crystal & case & method & remark & E$_{B}$(N 1s) (adsorbate-free surface E$_{vac}$ = 0, calibrated to one experimental line) [eV] & XPS chemical shift of N 1s from the substrate component [eV] \\
\hline
bare β-Si3N4(0001) & surface N atom (bonded to 2 Si, and to C of the adsorbate; 0.2 Å below the adsorbate-free surface's top heavy atom) beside reacted hexafluorobutadiene (split into C2F3 (on N and Si), C2F2 (on N and Si) and F (on Si)), coverage 0.67 per nm² & HSE06 ΔSCF on r2SCAN+rVV10 geometries & its lab check passed, but had no case like this; the surface is metastable, as it has a lower form; other products may be lower; less sure, as electrons probably drifted into a level that the hole pulls down & 405.68 & 3.03 \\